crystal, system, method, remark, A_iso(¹H) [MHz], ¹H hyperfine interaction along the principal axis of weakest coupling [MHz], middle eigenvalue of the ¹H hyperfine matrix (ordered by magnitude) [MHz], A_max(¹H) (hyperfine principal value of largest magnitude) [MHz]
amorphous InGaO_x (In/Ga = 1/2), "H atom (neighbours Ga at 1.70 Å (which has 5 O), Ga at 1.76 Å (4 O); nearest O at 2.37 and 2.40 Å) at an O vacancy holding one H (charge 0; as H on metal; the missing O was bonded to 4 Ga; nearest metals Ga at 1.7 Å, Ga at 2.0 Å, Ga at 2.1 Å, Ga at 2.1 Å and Ga at 3.3 Å)", LAK on r2SCAN geometries, not checked against measurements; a learned potential made the glass; this form is never the stable one in HSE06, 9.3, 7.9, 8.5, 11.6
amorphous Ga-Zn oxide (Ga:Zn = 5:1), "H atom (no metal; nearest O at 2.08 and 2.44 Å) with the most spin in its sphere at interstitial H (charge 0; as unbonded H; nearest metals Zn at 2.4 Å, Ga at 2.6 Å, Ga at 2.7 Å, Ga at 2.7 Å and Ga at 2.8 Å)", r2SCAN, a learned potential made the glass; this form is never the stable one in HSE06, 1252, 1248, 1254, 1255